We ran MACE-MPA-0 (machine-learned potential) on CuZn2P2O8 (P-1) and found that its isotropic shear modulus μ (Hill approximation) is 38.77 GPa, its aggregate Young's modulus Y (VRH) is 99.86 GPa, its Poisson's ratio (Voigt–Reuss–Hill average) is 0.288, its longitudinal wave velocity of the polycrystalline aggregate is 5.574 km/s, its transverse sound velocity v_t of the polycrystalline aggregate is 3.042 km/s and its elastic-constant Debye temperature T_D is 444.8 K.